First-principles data

When Sr incorporated on the Hf sublattice (SrHf) in HfO₂ (Pca2₁) (net spin 1 μB at charge -1 and 0 μB at charge -2) is calculated with HISS (remark: one charge is never the lowest (negative U); such barriers missed their lab check, and real ones can be far lower), the classical thermal barrier for electron capture from the 1D configuration-coordinate model, starting charge state -1 is 1.68 eV, the Eb (Marcus), electron capture, q = -1 is 2.30 eV and the non-radiative hole-capture barrier by Marcus theory, starting from charge state -2 is 0.00 eV.
We ran HSE06 on Ta incorporated on the Al sublattice (TaAl) in 2H-AlN (net spin 2 μB at charge 0 and 3 μB at charge -1) (remark: the carrier changes its orbital on the way; such barriers missed their lab check, and real ones can be far lower) and found that its classical thermal barrier for electron capture from the 1D configuration-coordinate model, starting charge state 0 is 0.08 eV and its Eb (Marcus), electron capture, q = 0 is 0.09 eV.
When Cu on Zn's site next to a vacancy of O in wurtzite ZnO (P63mc) (net spin 1 μB at charge +2 and 0 μB at charge +1) is calculated with DD-r2SCAN (remark: such barriers missed their lab check, and real ones can be far lower), the classical thermal barrier for electron capture from the 1D configuration-coordinate model, starting charge state +2 is 0.03 eV, the Eb (Marcus), electron capture, q = +2 is 0.02 eV and the non-radiative hole-capture barrier by Marcus theory, starting from charge state +1 is 0.51 eV.
We ran r²SCAN on Co incorporated on the Y sublattice (CoY) in cubic Y₂O₃ (Ia3̄) (on the Y site with 6 O neighbours at a mean 2.28 Å, net spin 5 μB at charge +3 and 6 μB at charge +2) (remark: the same atoms are lower as another defect; may be a broken-symmetry spin state; the spin is unsure; one charge would lose its carrier to a band; the host also self-traps holes; from an extrapolated curve; such barriers missed their lab check, and real ones can be far lower) and found that its classical barrier for hole capture at charge state +2 (configuration-coordinate diagram) is 0.45 eV and its non-radiative hole-capture barrier by Marcus theory, starting from charge state +2 is 0.43 eV.
When Sb on Ga's site in zinc-blende GaAs (F-43m) (net spin 0 μB at charge +2 and 1 μB at charge +1) is calculated with r²SCAN (remark: from an extrapolated curve; such barriers missed their lab check, and real ones can be far lower), the classical thermal barrier for electron capture from the 1D configuration-coordinate model, starting charge state +2 is 0.15 eV.
We ran HISS on the vacancy-Al pair (VIn–AlZn) in InGaZnO₄ (P2/m) (with its cations ordered, on the In site with 6 O neighbours at a mean 2.19 Å, net spin 2 μB at charge 0 and 1 μB at charge -1) (remark: one charge is never the lowest (negative U); the same atoms are lower as another defect; the spin is unsure; from an extrapolated curve; such barriers missed their lab check, and real ones can be far lower) and found that its classical thermal barrier for electron capture from the 1D configuration-coordinate model, starting charge state 0 is 0.22 eV.
We ran HSE06 on the vacancy-Sn pair (VO–SnIn) in c-In₂O₃ (on the In site with 6 O neighbours at a mean 2.19 Å, net spin 1 μB at charge +2 and 0 μB at charge +1) (remark: one charge is never the lowest (negative U); the pair isn't bound at some charges; from an extrapolated curve; such barriers missed their lab check, and real ones can be far lower) and found that its classical thermal barrier for electron capture from the 1D configuration-coordinate model, starting charge state +2 is 0.00 eV and its Eb (Marcus), electron capture, q = +2 is 0.01 eV.
When Ge on Ga's site next to Mn on Ga's site in wurtzite GaN (P63mc) (net spin 4 μB at charge +1 and 5 μB at charge 0) is calculated with HSE06 (remark: from an extrapolated curve; such barriers missed their lab check, and real ones can be far lower), the classical barrier for hole capture at charge state 0 (configuration-coordinate diagram) is 0.14 eV.
We ran DD-r2SCAN on the C-C pair (CGe–CGe) in diamond-cubic Ge (net spin 1 μB at charge -1 and 0 μB at charge -2) (remark: the spin is unsure; the pair isn't bound at some charges; such barriers missed their lab check, and real ones can be far lower) and found that its classical thermal barrier for electron capture from the 1D configuration-coordinate model, starting charge state -1 is 0.00 eV, its Eb (Marcus), electron capture, q = -1 is 0.00 eV and its non-radiative hole-capture barrier by Marcus theory, starting from charge state -2 is 0.56 eV.
When Mo incorporated on the Ga sublattice (MoGa) in monoclinic Ga₂O₃ (on the Ga site with 6 O neighbours at a mean 2.00 Å, net spin 1 μB at charge +2 and 2 μB at charge +1) is calculated with HISS (remark: the carrier changes its orbital on the way; the host also self-traps holes; such barriers missed their lab check, and real ones can be far lower), the classical barrier for hole capture at charge state +1 (configuration-coordinate diagram) is 0.43 eV and the non-radiative hole-capture barrier by Marcus theory, starting from charge state +1 is 0.36 eV.
When Co incorporated on the Si sublattice (CoSi) in sinoite (Si₂N₂O) (net spin 5 μB at charge 0 and 4 μB at charge -1) is calculated with HSE06 (remark: such barriers missed their lab check, and real ones can be far lower), the classical barrier for hole capture at charge state -1 (configuration-coordinate diagram) is 0.15 eV and the non-radiative hole-capture barrier by Marcus theory, starting from charge state -1 is 0.14 eV.
When the vacancy-Hf pair (VN–HfSi) in beta-Si₃N₄ (on the N site with 3 Si neighbours at a mean 1.73 Å, net spin 1 μB at charge 0 and 0 μB at charge -1) is calculated with HSE06 (remark: such barriers missed their lab check, and real ones can be far lower), the classical thermal barrier for electron capture from the 1D configuration-coordinate model, starting charge state 0 is 1.56 eV, the Eb (Marcus), electron capture, q = 0 is 1.45 eV, the classical barrier for hole capture at charge state -1 (configuration-coordinate diagram) is 1.86 eV and the non-radiative hole-capture barrier by Marcus theory, starting from charge state -1 is 1.55 eV.
We ran DD-r2SCAN on the Zr-As pair (ZrSi–AsSi) in α-quartz SiO₂ (P3₂21) (net spin 0 μB at charge +1 and 1 μB at charge 0) (remark: one charge is never the lowest (negative U); one vibration describes it poorly; such barriers missed their lab check, and real ones can be far lower) and found that its classical barrier for hole capture at charge state 0 (configuration-coordinate diagram) is 1.45 eV and its non-radiative hole-capture barrier by Marcus theory, starting from charge state 0 is 0.63 eV.
We ran HSE06 on P on C's site next to P on Si's site in 4H-SiC (P63mc) (on the hexagonal site of C and the quasi-cubic site of Si, net spin 1 μB at charge +1 and 0 μB at charge 0) (remark: one charge is never the lowest (negative U); from an extrapolated curve; such barriers missed their lab check, and real ones can be far lower) and found that its classical thermal barrier for electron capture from the 1D configuration-coordinate model, starting charge state +1 is 0.01 eV and its classical barrier for hole capture at charge state 0 (configuration-coordinate diagram) is 1.19 eV.
When the O-N pair (Oᵢ–Nᵢ) in c-Si (net spin 0 μB at charge +1 and 1 μB at charge 0) is calculated with HISS (remark: one charge is never the lowest (negative U); one vibration describes it poorly; from an extrapolated curve; such barriers missed their lab check, and real ones can be far lower), the classical thermal barrier for electron capture from the 1D configuration-coordinate model, starting charge state +1 is 0.21 eV and the Eb (Marcus), electron capture, q = +1 is 0.12 eV.
We ran r²SCAN on a B vacancy defect (VB) in c-BN (net spin 2 μB at charge +1 and 3 μB at charge 0, in a metastable form at charge +1) (remark: may be a broken-symmetry spin state; one charge would lose its carrier to a band; such barriers missed their lab check, and real ones can be far lower) and found that its classical barrier for hole capture at charge state 0 (configuration-coordinate diagram) is 0.22 eV and its non-radiative hole-capture barrier by Marcus theory, starting from charge state 0 is 0.22 eV.
We ran HSE06 on a N interstitial (Nᵢ) in ordered Hf₀.₅Zr₀.₅O₂ (Pc) (net spin 0 μB at charge +5 and 1 μB at charge +4, in a metastable form at charge +4) (remark: one charge is never the lowest (negative U); an unsure charge correction; the carrier changes its orbital on the way; one vibration describes it poorly; a lower structure may be missing; from an extrapolated curve; such barriers missed their lab check, and real ones can be far lower) and found that its classical thermal barrier for electron capture from the 1D configuration-coordinate model, starting charge state +5 is 0.00 eV.
We ran r²SCAN on the H-vacancy pair (Hᵢ–Vac_Si) in zinc blende Si₀.₅Ge₀.₅ (an ordered alloy, net spin 2 μB at charge -1 and 1 μB at charge -2) (remark: the spin is unsure; from an extrapolated curve; such barriers missed their lab check, and real ones can be far lower) and found that its classical barrier for hole capture at charge state -2 (configuration-coordinate diagram) is 0.64 eV.
When an O vacancy defect (VO) in C-type Sc₂O₃ (net spin 0 μB at charge +2 and 1 μB at charge +1) is calculated with HSE06 (remark: from an extrapolated curve; such barriers missed their lab check, and real ones can be far lower), the classical thermal barrier for electron capture from the 1D configuration-coordinate model, starting charge state +2 is 0.32 eV.
We ran HISS on vanadium incorporated on the Ti sublattice in anatase TiO₂ (I4₁/amd) (net spin 1 μB at charge 0 and 2 μB at charge -1) (remark: the carrier changes its orbital on the way; the host also self-traps holes; from an extrapolated curve; such barriers missed their lab check, and real ones can be far lower) and found that its classical barrier for hole capture at charge state -1 (configuration-coordinate diagram) is 1.05 eV.
When Mo incorporated on the Al sublattice (MoAl) in alpha-Al₂O₃ (R3̄c) (net spin 2 μB at charge -1 and 1 μB at charge -2) is calculated with DD-r2SCAN (remark: such barriers missed their lab check, and real ones can be far lower), the classical thermal barrier for electron capture from the 1D configuration-coordinate model, starting charge state -1 is 0.00 eV and the Eb (Marcus), electron capture, q = -1 is 0.00 eV.
We ran r²SCAN on Ni incorporated on the Zr sublattice (NiZr) in monoclinic ZrO₂ (P2₁/c) (net spin 2 μB at charge +2 and 1 μB at charge +1, in a metastable form at charge +1) (remark: the same atoms are lower as another defect; one charge would lose its carrier to a band; the host also self-traps holes; from an extrapolated curve; such barriers missed their lab check, and real ones can be far lower) and found that its classical barrier for hole capture at charge state +1 (configuration-coordinate diagram) is 0.25 eV and its non-radiative hole-capture barrier by Marcus theory, starting from charge state +1 is 0.25 eV.
When Ti incorporated on the La sublattice (TiLa) in A-La₂O₃ (net spin 0 μB at charge +1 and 1 μB at charge 0) is calculated with HSE06 (remark: the host also self-traps holes; such barriers missed their lab check, and real ones can be far lower), the classical barrier for hole capture at charge state 0 (configuration-coordinate diagram) is 1.37 eV.
We ran HISS on Zn incorporated on the Ge sublattice (ZnGe) in rutile GeO₂ (P4₂/mnm) (net spin 3 μB at charge +1 and 2 μB at charge 0) (remark: such barriers missed their lab check, and real ones can be far lower) and found that its classical barrier for hole capture at charge state 0 (configuration-coordinate diagram) is 0.06 eV and its non-radiative hole-capture barrier by Marcus theory, starting from charge state 0 is 0.06 eV.
We ran DD-r2SCAN on interstitial P in zinc-blende InP (F-43m) (net spin 1 μB at charge 0 and 0 μB at charge -1) (remark: such barriers missed their lab check, and real ones can be far lower) and found that its classical thermal barrier for electron capture from the 1D configuration-coordinate model, starting charge state 0 is 0.06 eV, its Eb (Marcus), electron capture, q = 0 is 0.02 eV and its non-radiative hole-capture barrier by Marcus theory, starting from charge state -1 is 0.79 eV.
We ran DD-r2SCAN on Zr on a lattice site (ZrC) in diamond (C) (net spin 0 μB at charge 0 and 1 μB at charge -1) (remark: such barriers missed their lab check, and real ones can be far lower) and found that its classical thermal barrier for electron capture from the 1D configuration-coordinate model, starting charge state 0 is 0.00 eV.